vitreous LaAlO3, reaction Al-O + NH3 → Al-NH2 + H-O of one molecule with one Al-O bond, at one 1.81 Å bond picked as typical, with the attacked Al bonded to 4 O, and the leaving O to 2 Al and 2 La at angles of 94°, 97° and 158° to the bond / PBE0-D3(BJ) on r2SCAN+rVV10 geometries (remark: not checked against measurements; a learned potential made the glass; other bonds change too; the search is unsure in glasses with a metal) / E(pre-reaction complex) − E(empty glass) − E(free molecule): 0.28 eV
AlI3 on Al3Sc(111) with mixed Al/Sc termination and a Me-amd precoverage of 2.5 per nm², 2.03 nm² cell, Me-amd: N,N'-dimethylacetamidinate / rev-vdW-DF2 (remark: this method missed its lab check on clean surfaces; an adsorbed state may be short-lived; it may split as it lands; the clean surface's cell may differ in width) / adsorption energy penalty vs. the clean surface (positive = weaker binding): 0.48 eV
a-In-Ga-O (cation ratio In:Ga = 2:1), In atom (bonded to 5 O; to 6 O without the defect; 3.73 Å from the defect) at an O vacancy (charge +2; the missing O was bonded to 2 In and 1 Ga; nearest metals Ga at 2.0 Å, In at 2.3 Å, In at 2.6 Å, Ga at 2.9 Å and Ga at 3.7 Å) / r2SCAN meta-GGA (remark: not checked against measurements; a learned potential made the glass; without the cell's charged background, about 0.2 eV higher per unit of positive charge; with the core hole its sign may differ) / In 1s XPS binding energy shift (initial-state approximation) referenced to the mean of all In sites in the defect-free film: 0.40 eV / initial-state indium 1s core-electron binding energy minus that of the same atom without the defect: 0.34 eV
the reaction CH3N(CH3)CH2CHN(CH3)CH3* → CH3N(CH3)CH2CH* + N(CH3)2* on Co/Si-terminated CoSi2(110) / RPBE//rev-vdW-DF2 (remark: not checked against measurements) / ΔrE for separately adsorbed species: -0.96 eV
gaseous Ge(Me-amd)2, name: bis(N,N'-dimethylacetamidinato)germanium / r2SCAN-D4//ωB97X-D3(BJ) (remark: not checked against measurements) / IE_v: 6.75 eV / adiabatic ionization potential: 6.23 eV
zinc(II) oxide (ZnO), substitutional S impurity at the O site neighboring a substitutional S impurity at the O site, charge +1, spin 1/2, about Cs symmetry, nucleus: Zn with 3 O at 1.94 to 1.95 Å and 1 S at 2.28 Å, 2.28 Å from the atom with the most spin, mean of 2 alike / HSE06 hybrid DFT (remark: this charge is never the stable one) / CQ(⁶⁷Zn): 16.2 MHz / EFG asymmetry parameter η: 0.11 / spin density integrated over the atom's Voronoi cell: 0.002 electrons / local s-channel spin population (PAW-sphere projection): -0.002 electrons / PAW-sphere p spin population of the atom: -0.002 electrons / Nd↑ − Nd↓ in the atom's PAW sphere: 0.005 electrons
the reaction Si2Cl6* → SiCl2SiCl3* + Cl* on Si-terminated TaSi2(10-12) precovered with 11.8 Si per nm², 1.53 nm² cell / rev-vdW-DF2 / Si–Cl distance in the transition state, breaking bond: 2.16 Å / rigid-slab imaginary frequency at the first-order saddle point, given as a positive number: 68 cm^-1 / Bader charge on the adsorbate in the transition state (net): -0.35 e / ZPE correction to Ea,fwd: -0.02 eV
amorphous indium gallium zinc oxide with an atomic ratio of In:Ga:Zn = 1:4:1, O atom (bonded to 1 In and 2 Ga at 1.83 to 2.18 Å), defect-free, quenched sample 6 / r2SCAN meta-GGA (remark: such values missed their lab check; a learned potential made the glass) / electric quadrupole coupling constant C_Q of the O-17 nucleus: -4.84 MHz / EFG asymmetry parameter η: 0.58
aqueous-phase acid hydrolysis by H3O⁺ of the Si–O linkage in gallium silicate modeled as the cluster SiF3-OGa(OH)2(H2O), 3 further explicit waters, etchant at 1 mol/L, associative path / ωB97M-V/SMD//B3LYP-D4 (remark: this method missed its lab check; in ωB97M-V/SMD it lies below a neighboring minimum, so is no barrier from that side; includes the metal's uptake of water; the metal may hold too few waters; forms with a further bridge, which can be much lower, were left out) / G_rel of the 2nd TS (H transfer, 25 °C, reference: reactants at infinite separation): 0.6 kJ mol⁻¹
an O vacancy with added F near the interface of amorphous Al2O3 on β-Ga2O3(-201), 5.0 Å into the amorphous Al2O3 from interface 1 / HSE06 hybrid DFT (remark: one site in one model; a lower structure may be missing; not checked against measurements) / binding energy (positive if bound) relative to interstitial F 5.2 Å into the amorphous Al2O3 (Fermi level at the VBM of β-Ga2O3): 2.47 eV / binding energy (positive if bound) relative to interstitial F 5.2 Å into the amorphous Al2O3 (Fermi level at mid-gap of β-Ga2O3): 2.47 eV / binding energy (positive if bound) relative to interstitial F 5.2 Å into the amorphous Al2O3 (Fermi level at the CBM of β-Ga2O3): 2.47 eV
NiCl2(ads) → NiCl(ads) + Cl(ads) on NiSi2(111) (Si termination, I precoverage 6.1 nm⁻²), 1.15 nm² cell / harmonic transition-state theory on RPBE//rev-vdW-DF2 (remark: an adsorbed state may be short-lived; further bonds break past the saddle) / common logarithm of the rate constant of the back reaction in s⁻¹ per site, at 300 °C and unit coverages: 9.0
V-substituted InGaZnO4 (R3m, 11.1% of the In sublattice, 1.4×10²¹ cm⁻³), crystal with Ga and Zn in separate layers, periodic array of neutral dopants, at the undoped r2SCAN lattice, site symmetry m, no spin-orbit coupling / TASK on r2SCAN geometries (remark: not checked against measurements; another form is close in energy, and other methods may prefer it; the relaxation didn't fully converge) / proportion of the CBM wavefunction residing on V: 2.5 % / CBM exchange splitting ΔEex (minority − majority): 0.014 eV
unsupported AlN(110) film (NaCl structure, Fm-3m, 10 cation layers), 2×2 cell, with 2 HF taken up on each face per 46 Å² cell / r2SCAN+rVV10 (remark: not checked against measurements) / in-plane surface stress τ in the direction of the 5.70 Å cell vector (positive in tension): -4.52 N/m / surface stress perpendicular to the 5.70 Å cell edge (tensile positive): -0.27 N/m / absolute value of the shear surface stress τxy with x parallel to the 5.70 Å lattice vector: 0.00 N/m
gaseous ScMe, name: methylscandium / binary-encounter-Bethe (BEB) theory on G0W0 levels//ωB97X-D3(BJ) (remark: not checked against measurements; spin-contaminated) / peak electron-impact total ionization cross section (TICS): 9.13 Å² / incident electron energy at maximum ionization cross section: 57 eV
gaseous TeCl(NH2), name: amidochlorotellurium / G0W0@ωB97X-D3(BJ)//ωB97X-D3(BJ) / electron binding energy of occupied level 1, numbered downward from the highest with degenerate levels taken together: 8.5 eV
Ta2N [P-31m], Sb migration by the vacancy mechanism, on Ta's site, paired with a vacancy of Ta, rich limits set by the pure elements or spontaneous vacancies, ignoring other compounds / optB86b-vdW on r2SCAN geometries (remark: the same calculation in r2SCAN missed its lab check; diffusion in real samples may be far faster) / activation energy for diffusion including vacancy formation in the tantalum-rich limit: 5.47 eV / activation energy for diffusion including vacancy formation in the nitrogen-rich limit: 3.93 eV